Computed values

When hydridodimethylaluminium adsorbed on methylated amorphous SiO2 (a model of SiOCH), with 2.8 Si-CH3 and 1.4 OH per nm² (1.45 nm² cell) is calculated with r2SCAN+rVV10 (remark: one patch of a glass that a learned potential made; the slab may have a lower form), the dipole moment change per cell upon adsorption (positive end outward = positive) is -0.34 e Å, the ZPE correction to E_ads is 0.07 eV and the adsorption entropy from harmonic vibrational frequencies at 250 °C and 1 bar is -181 J/(mol K).